{"compound": "ZnSc2O6Te", "space_group": "P21/c", "system": "no spin", "method": "r2SCAN+rVV10", "density [g/cm³]": 5.09, "cohesive energy [eV/atom]": 5.56}
{"compound": "Ru4FeSc3", "space_group": "P4/mmm", "method": "r2SCAN", "density [g/cm³]": 7.98, "energy above competing phases [meV/atom]": 53, "cohesive energy [eV/atom]": 5.62, "states at Fermi level [per eV per atom]": 0.73}
{"compound": "BiIn2Sb", "space_group": "Cmmm", "method": "r2SCAN+rVV10", "density [g/cm³]": 6.06, "energy above competing phases [meV/atom]": 81, "cohesive energy [eV/atom]": 2.68, "states at Fermi level [per eV per atom]": 0.01}
{"compound": "Al2SeF4", "space_group": "C2/m", "method": "r2SCAN+rVV10", "density [g/cm³]": 3.14, "cohesive energy [eV/atom]": 5.09}
{"compound": "Ga2RuOS2", "space_group": "Pc", "method": "r2SCAN+rVV10", "density [g/cm³]": 4.96, "energy above competing phases [meV/atom]": 140, "cohesive energy [eV/atom]": 4.58, "states at Fermi level [per eV per atom]": 0.14}
{"compound": "BaGeSb2", "space_group": "I-42d", "method": "r2SCAN", "density [g/cm³]": 5.40, "energy above competing phases [meV/atom]": 141, "cohesive energy [eV/atom]": 3.28, "states at Fermi level [per eV per atom]": 0.12}
{"compound": "CoZr2Ta2N6", "space_group": "Pmmn", "method": "r2SCAN", "density [g/cm³]": 9.45, "cohesive energy [eV/atom]": 6.86, "states at Fermi level [per eV per atom]": 0.154}
{"compound": "Nb2MoTe4", "space_group": "P21/m", "method": "r2SCAN+rVV10", "density [g/cm³]": 7.36, "energy above competing phases [meV/atom]": 171, "cohesive energy [eV/atom]": 4.52, "states at Fermi level [per eV per atom]": 0.54}
{"compound": "Zr4TaW2Tc3C5", "space_group": "P4/mmm", "method": "r2SCAN", "density [g/cm³]": 10.43, "cohesive energy [eV/atom]": 7.55, "states at Fermi level [per eV per atom]": 0.176}
{"compound": "Ta3N4", "space_group": "I-4m2", "method": "r2SCAN", "density [g/cm³]": 13.69, "energy above competing phases [meV/atom]": 45, "cohesive energy [eV/atom]": 7.41, "states at Fermi level [per eV per atom]": 0.20}
{"compound": "NbTeF2", "space_group": "P4/mmm", "method": "r2SCAN+rVV10", "density [g/cm³]": 5.05, "energy above competing phases [meV/atom]": 125, "cohesive energy [eV/atom]": 4.89, "states at Fermi level [per eV per atom]": 0.18}
{"compound": "ZrGa2O5", "space_group": "P2/c", "method": "r2SCAN", "density [g/cm³]": 6.36, "energy above competing phases [meV/atom]": 37, "cohesive energy [eV/atom]": 5.87}
{"compound": "CoNi4AsTe2", "space_group": "R-3m", "method": "r2SCAN", "density [g/cm³]": 8.53, "energy above competing phases [meV/atom]": 85, "cohesive energy [eV/atom]": 3.95, "states at Fermi level [per eV per atom]": 0.67}
{"compound": "CuLa4P4O", "space_group": "R-3m", "method": "r2SCAN+rVV10", "density [g/cm³]": 5.84, "energy above competing phases [meV/atom]": 332, "cohesive energy [eV/atom]": 5.38, "states at Fermi level [per eV per atom]": 0.40}
{"compound": "TiYLaO5", "space_group": "Pnma", "method": "r2SCAN", "density [g/cm³]": 5.92, "energy above competing phases [meV/atom]": 58, "cohesive energy [eV/atom]": 7.02}
{"compound": "SnCoSi2", "space_group": "Pmmn", "method": "r2SCAN", "density [g/cm³]": 6.01, "energy above competing phases [meV/atom]": 84, "cohesive energy [eV/atom]": 4.55, "states at Fermi level [per eV per atom]": 0.38}